First-principles data

| Compound | Method | Remark | Result |
|---|---|---|---|
| amorphous terbium(III) oxide on a gallium nitride substrate | r2SCAN with hybrid band edges | a learned potential made the glass; this method failed a lab check: barrier for electrons; 4f levels left out | CBM of Tb2O3 relative to GaN 0.916 eV |
| Pm-3m TbHg(100) on C2/m Ga2O3(100) | r2SCAN+rVV10 with HSE06 band edges | this method failed a lab check: a barrier's change between two metals on one substrate; 4f levels left out | n-SBH -0.0197 eV; p-SBH 4.19 eV |
| interface between rhodium(001) and calcium tungstate (112) | r2SCAN+rVV10 with HSE06 band edges | - | n-SBH 1.68 eV |
| platinum(111) contact to ML tin disulfide | r2SCAN+rVV10 with HSE06 band edges | this method failed a lab check: a barrier's change between two contacts, against spectra | n-SBH 0.306 eV; p-SBH 2.16 eV |